Calculated properties

Hf3Zr2Ti2N7 (1 0 0) [C2/m], 9.8 Å thick layer / DFT-PBEsol / density of states within about 0.2 eV of the Fermi level: 0.390 states/eV per atom
Pd2Au8Ag [C2/m], (100) surface, 14.0 Å film / DFT-r2SCAN (remark: doubtful) / density of states within about 0.2 eV of the Fermi level: 0.332 states/eV per atom